Simulation summary

EuZn3In (space group I4mm, no. 107) by r2SCAN -> average volume per atom 21.1 Å³ per atom
Ba2CuAgCd2S5 (space group Cm, no. 8), +1.5% (001) biaxial strain by r2SCANh+SOC -> average volume per atom 24.2 Å³ per atom